## rhombohedral PbSi₅N₈ (space group R3̄m, #166), biaxially strained by +1.5% in the (0001) plane, cell otherwise fixed
DFT (PBE) results
remark: doubtful
total energy per atom referenced to zero strain: 7.629 meV atom⁻¹